DFT results

FeAlTeO$_{6}$ (10-12) surface (P-31c) | r2SCAN+U | surface energy 1.20 J/m2